Simulation summary

Task: estimate the DFT-r2SCAN result for Mg substituting for Cu at the Σ5 (210)[001] symmetric tilt grain boundary in fcc Cu (one Mg atom per 0.14 nm² of boundary, pulled along its normal at 0 K with the lateral lattice held, 30-site bicrystal 3.6 Å across at its narrowest with boundaries 12 Å apart, strain counted from the clean bicrystal's length).
Answer: interatomic distance of the Cu-Cu pair the load elongates most, at 0% strain 2.38 Å and largest void radius r_void to the nearest atomic center at ε = 0% 2.1 Å